First-principles data

ZrRuSi4C6 (Pmm2) / PBEsol / theoretical density 4.552 g/cm^3 / mean NN distance 1.913 angstrom / cell parameter a 3.131 angstrom / unit-cell edge length b 3.183 angstrom / lattice parameter c 13.79 angstrom / average distance from the Ru site to its 4 nearest neighbors 1.950 angstrom
2H-MoSSe (P63mc) / r2SCAN+rVV10 / theoretical density 6.025 g/cm^3 / mean NN distance 2.460 angstrom / cell parameter a 3.242 angstrom / lattice parameter c 12.54 angstrom / average distance from the Mo site to its 6 nearest neighbors 2.485 angstrom
AgAu2Pd4 (C2), ordered Imm2 structure / r2SCAN / theoretical density 13.75 g/cm^3 / mean NN distance 2.797 angstrom
Hg2Mg2STe3 (Pmmm) / r2SCAN / theoretical density 6.981 g/cm^3 / mean NN distance 2.835 angstrom / cell parameter a 4.079 angstrom / unit-cell edge length b 6.030 angstrom / lattice parameter c 8.362 angstrom / average distance from the Mg site to its 6 nearest neighbors 2.961 angstrom
CuTe2Zn (P3m1) / r2SCAN / theoretical density 5.981 g/cm^3 / mean NN distance 2.575 angstrom / cell parameter a 4.173 angstrom / lattice parameter c 7.071 angstrom / average distance from the Te site to its 4 nearest neighbors 2.589 angstrom
Mg3S2Se (P-4m2) / HSE06 / theoretical density 2.514 g/cm^3 / mean NN distance 2.483 angstrom / cell parameter a 4.073 angstrom / lattice parameter c 17.21 angstrom / average distance from the Mg site to its 4 nearest neighbors 2.491 angstrom
K3NbO2SSe (Cmc21) / HSE06 / theoretical density 2.518 g/cm^3 / mean NN distance 2.314 angstrom / cell parameter a 9.478 angstrom / unit-cell edge length b 10.49 angstrom / lattice parameter c 9.374 angstrom
Al2GaInP3Sb (Ima2) / HSE06 / theoretical density 3.971 g/cm^3 / mean NN distance 2.436 angstrom / cell parameter a 8.133 angstrom / unit-cell edge length b 8.121 angstrom / lattice parameter c 11.48 angstrom